DFT results

r²SCAN predicts that the point defect Vac_Ni[0] (site 1 of 4) in Al6CuNi4Rh in Amm2 (cell size N_atoms = 24) has a mean outward displacement of first-shell atoms from the defect site of -0.051 Å and a largest displacement of a host atom of 0.057 Å. r²SCAN gives the point defect Vac_Y[0] (next to 4 Cu and 4 Pd) in Cu2PdY3 in P4/mmm (cell size N_atoms = 24) a mean outward displacement of first-shell atoms from the defect site of 0.336 Å and a largest displacement of a host atom of 1.061 Å. r²SCAN gives the point defect Vac_Pt[0] (next to 4 Cr and 8 Pt) in GaPt6Cr in P4/mmm (cell size N_atoms = 32) a mean outward displacement of first-shell atoms from the defect site of -0.071 Å and a largest displacement of a host atom of 0.076 Å. r²SCAN gives the point defect Vac_H[0] in NaCl-type potassium hydride (cell size N_atoms = 32) a mean outward displacement of first-shell atoms from the defect site of 0.091 Å and a largest displacement of a host atom of 0.091 Å. GGA-PBEsol predicts that a neutral I vacancy in AgGa2S3I in P1 (35-atom cell) has a mean outward displacement of first-shell atoms from the defect site of -0.635 Å and a largest displacement of a host atom of 1.012 Å. r²SCAN gives a neutral Pt-on-Ga antisite in BaPt2Ga2 in I4/mmm (25-atom cell) a mean outward displacement of first-shell atoms from the defect site of 0.150 Å and a largest displacement of a host atom of 0.153 Å. r²SCAN predicts that the point defect Vac_Te[0] in Pd2IrTe6 in P-31m (cell size N_atoms = 27) has a mean outward displacement of first-shell atoms from the defect site of 0.093 Å and a largest displacement of a host atom of 0.124 Å. r²SCAN predicts that the point defect Vac_Si[0] (site 3 of 4) in Y3CaSi8 in P-4m2 (cell size N_atoms = 24) has a mean outward displacement of first-shell atoms from the defect site of -0.364 Å and a largest displacement of a host atom of 0.393 Å. r²SCAN gives the point defect Vac_Zr[0] in Mo3WZr2 in R-3m (cell size N_atoms = 24) a mean outward displacement of first-shell atoms from the defect site of -0.010 Å and a largest displacement of a host atom of 0.021 Å. r²SCAN predicts that the point defect Nb_Au[0] in AuRu2Nb2 in P4/mbm (cell size N_atoms = 30) has a mean outward displacement of first-shell atoms from the defect site of 0.005 Å and a largest displacement of a host atom of 0.169 Å. GGA-PBEsol predicts that the point defect Vac_Cu[0] in Cu2LaF8 in I422 (cell size N_atoms = 33) has a mean outward displacement of first-shell atoms from the defect site of 0.286 Å and a largest displacement of a host atom of 0.369 Å. r²SCAN gives the point defect Vac_Mo[0] (8-fold site) in Mo4Ti2Si5 in C2/c (cell size N_atoms = 44) a mean outward displacement of first-shell atoms from the defect site of -0.100 Å and a largest displacement of a host atom of 0.233 Å. r²SCAN gives the point defect Sr_Ba[0] in Au2SrBa4O8 in I4/mmm (cell size N_atoms = 30) a mean outward displacement of first-shell atoms from the defect site of -0.069 Å and a largest displacement of a host atom of 0.097 Å. GGA-PBEsol gives a neutral Ta vacancy in Ta2MnSe4 in P-1 (28-atom cell) a mean outward displacement of first-shell atoms from the defect site of -0.028 Å and a largest displacement of a host atom of 0.258 Å. r²SCAN gives a neutral Cu vacancy in Nb2Co3Cu in R-3m (24-atom cell) a mean outward displacement of first-shell atoms from the defect site of -0.114 Å and a largest displacement of a host atom of 0.128 Å. r²SCAN gives the point defect Ni_Ga[0] in Ga2Cu2NiPdZr2 in P-4m2 (cell size N_atoms = 32) a mean outward displacement of first-shell atoms from the defect site of -0.010 Å and a largest displacement of a host atom of 0.235 Å. GGA-PBEsol gives the point defect Vac_Co[0] (next to 8 Co and 4 Nb) in Co9NbTaTi in P4mm (cell size N_atoms = 48) a mean outward displacement of first-shell atoms from the defect site of -0.015 Å and a largest displacement of a host atom of 0.078 Å. r²SCAN gives a neutral Sc-on-Sr antisite in Sr2ScRuO6 in R-3 (30-atom cell) (remark: not the ground state) a mean outward displacement of first-shell atoms from the defect site of -0.019 Å and a largest displacement of a host atom of 0.462 Å. r²SCAN gives a neutral Se vacancy (3-fold site) in Mo6BiSe8 in R-3 (30-atom cell) a mean outward displacement of first-shell atoms from the defect site of -0.015 Å and a largest displacement of a host atom of 0.106 Å. r²SCAN predicts that a neutral Ga-on-In antisite (site 1 of 4) in In4GaAs4Sb in Imm2 (30-atom cell) has a mean outward displacement of first-shell atoms from the defect site of -0.142 Å and a largest displacement of a host atom of 0.142 Å. r²SCAN gives the point defect Vac_In[0] (site 1 of 4) in Al3In4P4As3 in P1 (cell size N_atoms = 28) a mean outward displacement of first-shell atoms from the defect site of -0.301 Å and a largest displacement of a host atom of 0.483 Å. r²SCAN predicts that the point defect Vac_Ga[0] (site 1 of 6) in Ga3InN4 in P3m1 (cell size N_atoms = 48) has a mean outward displacement of first-shell atoms from the defect site of 0.297 Å and a largest displacement of a host atom of 0.325 Å. r²SCAN gives a neutral Sr-on-Rh antisite (site 3 of 3) in Sr2YRh4Sb3 in P-4m2 (30-atom cell) a mean outward displacement of first-shell atoms from the defect site of 0.267 Å and a largest displacement of a host atom of 1.090 Å. r²SCAN gives the point defect Vac_Pd[0] (site 2 of 2) in Pd3Zr in I4/mmm (cell size N_atoms = 32) a mean outward displacement of first-shell atoms from the defect site of -0.036 Å and a largest displacement of a host atom of 0.046 Å. r²SCAN predicts that the point defect Vac_Mg[0] in GaIr2Mg2 in P4/mbm (cell size N_atoms = 40) has a mean outward displacement of first-shell atoms from the defect site of -0.018 Å and a largest displacement of a host atom of 0.182 Å. r²SCAN gives a neutral Hf-on-Nb antisite in HfNbRh6 in P4/mmm (32-atom cell) a mean outward displacement of first-shell atoms from the defect site of 0.028 Å and a largest displacement of a host atom of 0.030 Å. r²SCAN predicts that the point defect Mn_Pt[0] (4-fold site) in Al4Pt3MnY2 in P-4m2 (cell size N_atoms = 30) has a mean outward displacement of first-shell atoms from the defect site of 0.062 Å and a largest displacement of a host atom of 0.074 Å. r2SCAN+rVV10 predicts that the point defect Se_Pb[0] in PbMgSSe in P-6m2 (cell size N_atoms = 32) has a mean outward displacement of first-shell atoms from the defect site of -0.017 Å and a largest displacement of a host atom of 0.600 Å. r²SCAN predicts that the point defect Vac_Ga[0] (site 1 of 3) in Ga4AgBa2Ge3 in P-4m2 (cell size N_atoms = 30) has a mean outward displacement of first-shell atoms from the defect site of 0.099 Å and a largest displacement of a host atom of 0.144 Å. HSE gives the point defect Vac_S[0] (site 2 of 4) in HgCd4S4Se in Cm (cell size N_atoms = 30) a mean outward displacement of first-shell atoms from the defect site of -0.230 Å and a largest displacement of a host atom of 0.562 Å. r²SCAN predicts that the point defect Vac_Bi[0] in Y3As2Bi in P-3m1 (cell size N_atoms = 24) has a mean outward displacement of first-shell atoms from the defect site of 0.003 Å and a largest displacement of a host atom of 0.034 Å. r²SCAN predicts that the point defect Vac_O[0] in IrRb4O4 in C2/m (cell size N_atoms = 36) has a mean outward displacement of first-shell atoms from the defect site of 0.405 Å and a largest displacement of a host atom of 0.557 Å.